We ran ωB97M-V/SMD//B3LYP-D4 with no outer waters on [Al(C₆H₁₅NO₃)(H₂O)₅]3+ (solvent: water) (octahedral, singlet, ligand bound by 1 alcohol O, protonated at alcohol O ×2 and amine N; ligand, in any protonation state: triethanolamine) and found that its Al charge in Knizia's intrinsic atomic orbital scheme is 1.50 e, its intrinsic atomic orbital charge on the triethanolamine ligand is 0.57 e, its average IAO charge per water ligand is 0.18 e and its most positive IAO partial charge among the hydrogen atoms is 0.452 e.